Computed values

Task: estimate the r2SCAN on r2SCAN+rVV10 geometries result for a surface Hf atom (bonded to 5 F and 2 O, and to C of the adsorbate; 0.8 Å below the adsorbate-free surface's top heavy atom) beside intact adsorbed MgCp2 on fluorinated monoclinic HfO2(-111), with 18.3 F per nm² (coverage 0.76 per nm²) (remark: the surface is metastable, as it has a lower form; partly dissociated, with a bond stretched by over 18%; a bond of the surface opens; less sure, as electrons probably drifted into a level that the hole pulls down).
Answer: QTAIM charge of Hf in the presence of the core hole, including the hole's charge 2.70 e